Computed values

compound; case; method; remark; result
amorphous SiO2 with a methylated surface, used as a model of SiOCH, having 2.8 Si-CH3 and 1.4 OH per square nanometer; "tricarbonyl(trimethylenemethane)ruthenium adsorbed on a full inhibitor layer of (dimethylamino)dimethyl(octyl)silane (bound by SiMe2(nOct)(NMe2) + H* → SiC10H23* + C2H7N; 0.7 per nm²), at a gas pressure of 10 Pa, in a 1.45 nm² simulation cell"; transition-state theory on r2SCAN+rVV10; "not checked against measurements; one patch of a glass that a learned potential made; the slab may have a lower form; with estimated vibrations"; log₁₀ of the equilibrium fractional surface coverage of the undissociated molecule at 250 °C, reactions excluded -9.4
clean (0001) surface of ruthenium; "methoxo(methyl)bis(methylcyclopentadienyl)hafnium adsorbed on a full inhibitor layer of butylphosphonic acid (bound by BuPO3H2 → PC4H10O3* + ½ H2; 5.7 per nm²), less one molecule per cell,, at a gas pressure of 10 Pa, in a 1.57 nm² simulation cell"; transition-state theory on r2SCAN+rVV10; "not checked against measurements; the reference layer relaxed to a lower form; with estimated vibrations"; log₁₀ of the equilibrium fractional surface coverage of the undissociated molecule at 250 °C, reactions excluded -8.6
amorphous Si3N4 with surface densities of 4.3 NH2 and 4.3 NH per nm²; "RuO4 adsorbed on a full inhibitor layer of HCOOH (bound by HCOOH + NH2* → CHO2* + NH3; 4.3 per nm²), less one molecule per cell,, at a gas pressure of 10 Pa, in a 1.16 nm² simulation cell"; transition-state theory on optB88-vdW//r2SCAN+rVV10; "not checked against measurements; one patch of a glass that a learned potential made; the slab has a lower form; with estimated vibrations"; log₁₀ of the equilibrium fractional surface coverage of the undissociated molecule at 250 °C, reactions excluded -5.5
clean (110) surface of tungsten; "MoCl5 adsorbed on a full inhibitor layer of diethyl sulfide (bound by Et2S → C2H5S* + C2H5*; 2.7 per nm²), less one molecule per cell,, at a gas pressure of 10 Pa, in a 1.48 nm² simulation cell"; transition-state theory on rev-vdW-DF2//r2SCAN+rVV10; "not checked against measurements; the inhibitors move aside, over an unknown barrier; with estimated vibrations"; log₁₀ of the equilibrium fractional surface coverage of the undissociated molecule at 400 °C, reactions excluded 0.0
clean TiN(100) surface; Mo(C6H6)2 adsorbed, at a gas pressure of 10 Pa, in a 1.16 nm² simulation cell; transition-state theory on rev-vdW-DF2//r2SCAN+rVV10; "not checked against measurements; a structure isn't fully relaxed"; log₁₀ of the equilibrium fractional surface coverage of the undissociated molecule at 250 °C, reactions excluded -5.9
amorphous Al2O3 surface with an OH density of 7.2 nm⁻²; "MoOCl4 adsorbed on a full inhibitor layer of aniline (bound by aniline + OH* → C6H6N* + H2O; 4.5 per nm²), less one molecule per cell,, at a gas pressure of 10 Pa, in a 1.11 nm² simulation cell"; transition-state theory on HSE06-D3(BJ)//r2SCAN+rVV10; "not checked against measurements; one patch of a glass that a learned potential made; the slab has a lower form; with estimated vibrations"; log₁₀ of the equilibrium fractional surface coverage of the undissociated molecule at 400 °C, reactions excluded -3.0